Calculated properties

When a neutral Pd vacancy defect in AuPdSc2 in P4/mmm (32-atom supercell, referenced to the pure elements) is calculated with SOGGA11 (remark: doubtful: it includes the strain energy of another functional's geometry), the defect formation enthalpy ΔH_f is 1.71 eV.
We ran BEEF-vdW on Zr-site Hf in Zr2Mg in C2/m (sublattice concentration 1/24) and found that its DOS within ~0.4 eV of E_F is 0.883 states/eV per atom.
When a neutral Mg vacancy defect in PtLaMg in P31m (27-atom supercell, referenced to the pure elements) is calculated with r2SCAN+SOC (remark: doubtful: it includes the strain energy of another functional's geometry), the defect formation enthalpy ΔH_f is 1.29 eV.
When H substituting for O (next to 1 Cu and 2 Mo) in CuMoO4-III in P-1 (6.25% H) is calculated with r2SCAN (remark: not the ground state), the lattice parameter a is 4.698 Å, the unit-cell parameter b is 4.850 Å, the unit-cell parameter c is 5.859 Å, the average nearest-neighbor distance at the 3-coordinate dopant site is 2.012 Å and the ΔV/V (per-atom volumes) is -0.922 %.
When Zr-site Hf in In5IrZr in P4/mmm (sublattice concentration 1/4) is calculated with vdW-DF-cx, the DOS within ~0.4 eV of E_F is 0.451 states/eV per atom.
When a neutral Te interstitial in SrLaAgS2Te in Cmcm (36-atom cell, from the pure elements) is calculated with r2SCAN, the defect formation enthalpy ΔH_f is 1.10 eV.
We ran HSE06+D3(BJ) on Nb2CuSe6 in C2/m and found that its DOS within ~0.2 eV of E_F is 0.328 states/eV per atom.
When In substituting for Sn in SnGe5Si2 in Pmm2 (1 in 4) is calculated with HSE06, the calculated max. energy gap near E_F is 0.263 eV and the calculated electronic gap between occupied and empty levels is 0.000 eV.
We ran HSE06 on the (001) surface of TlO4Br in Pnma (3.8 Å thick film) and found that its electron affinity χ is 3.27 eV.
When Fe substituting for Ni in Sc3NiZn2 in C2/m (1 in 4) is calculated with PET-OMat-S (machine-learned potential), the ΔE_sub is 0.74 eV.
We ran PBEsol on IrRuO4 in Cmmm and found that its enthalpy of formation is -1.02 eV/atom.
When WP4 in C2/c is calculated with PBEsol, the compression modulus is 154 GPa.
When LiNbCoAl in F-43m is calculated with PET-OMat-S+D3(BJ) (machine-learned potential), the polycrystalline shear modulus in the Voigt-Reuss-Hill approximation is 99.26 GPa, the polycrystalline Young's modulus (Hill) is 244.8 GPa, the ν (Hill average) is 0.233, the longitudinal acoustic velocity (polycrystalline average) is 6.865 km s⁻¹, the isotropic aggregate V_S is 4.051 km s⁻¹ and the Θ_D (elastic) is 572.0 K.
When AgNiTi in I4mm is calculated with MACE-MPA-0 (machine-learned potential), the cell volume per atom is 15.0 Å³/atom.
When MnPt8 in I4/mmm is calculated with r2SCAN, the lattice parameter a is 8.331 Å and the unit-cell parameter c is 3.925 Å.
When NbTa3O10 in Pm is calculated with PBEsol, the enthalpy of formation is -2.78 eV/atom.
When Pd-site Ru in PdTiGe in P31m (sublattice concentration 1/9) is calculated with rev-vdW-DF2 (remark: doubtful: it includes the strain energy of another functional's geometry), the ΔE_sub is 0.33 eV.
We ran rev-vdW-DF2 on Ca-site Ga in Ru2Ca2O7 in I4_1/amd (sublattice concentration 1/8) and found that its DOS within ~0.4 eV of E_F is 0.541 states/eV per atom.
When Ir-site Au in IrLaSr in P2_1/m (sublattice concentration 1/8) is calculated with r2SCAN, the lattice parameter a is 5.636 Å, the unit-cell parameter b is 4.667 Å, the unit-cell parameter c is 7.765 Å, the average nearest-neighbor distance at the 7-coordinate dopant site is 3.170 Å and the ΔV/V (per-atom volumes) is 2.344 %.
When the (110) surface of CuNiCo in P4mm (3.5 Å thick film) is calculated with PBEsol, the DOS within ~0.2 eV of E_F is 1.376 states/eV per atom, the spin polarization near the Fermi level is -65.82 % and the maximum local spin moment is 1.850 Bohr magnetons.
We ran rev-vdW-DF2 on AcLi3AsP in C2/m (remark: doubtful: it includes the strain energy of another functional's geometry) and found that its enthalpy of formation is -1.02 eV/atom.
When Sc3BPb in R-3m is calculated with r2SCAN, the lattice parameter a is 6.616 Å and the unit-cell parameter c is 8.098 Å.
We ran r2SCAN on the (010) surface of NaNiO2 (sodium nickel oxide) in P2_1/c (13.5 Å thick film) and found that its valence band maximum below the vacuum level is 4.15 eV.
We ran PET-OMat-S (machine-learned potential) on a neutral Ru vacancy defect (next to 2 Nb, 2 Ta and 4 Ti) in Ru6NbTa2Ti3 in I4/mmm (24-atom supercell, referenced to the pure elements) and found that its defect formation enthalpy ΔH_f is 1.79 eV.
We ran LDA on Pt-site vanadium in Cu3Au-type Cu3Pt (sublattice concentration 1/8) (remark: doubtful: it includes the strain energy of another functional's geometry) and found that its ΔE_sub is 1.64 eV.
We ran r2SCAN on the (100) surface of V3C in Pmmn (8.3 Å thick film) and found that its average nearest-neighbor distance is 1.985 Å, its film thickness (nucleus to nucleus) is 6.605 Å and its shortest interatomic distance is 1.959 Å.
When Fe substituting for Ga (site 1 of 2) in InGaP2 in P1 (1 in 8) is calculated with r2SCAN, the ΔE_sub is 1.51 eV.
When Au8Pd3 in C2/m is calculated with r2SCAN, the DOS within ~0.4 eV of E_F is 0.282 states/eV per atom.
We ran PBEsol on the (100) surface of Rh3W in I4/mmm (3.8 Å thick film) and found that its DOS within ~0.2 eV of E_F is 1.333 states/eV per atom.
When Ga substituting for Mn in Ca2MnSe3 in Cmcm (1 in 6) is calculated with r2SCAN, the ΔE_sub is 1.40 eV.
We ran SG4 on the (100) surface of Ga5P2AsSb2 in Imm2 (8.1 Å thick film) (remark: doubtful: it includes the strain energy of another functional's geometry) and found that its surface energy is 0.60 J/m².
We ran r2SCAN on Ag substituting for Pd (next to 6 Cu and 8 Pd) in Pd7Cu4Ga in P-3m1 (1 in 21) (remark: doubtful: the average over energy may be far from the value at the Fermi level itself, and can even change the other way) and found that its DOS within ~0.4 eV of E_F is 0.468 states/eV per atom.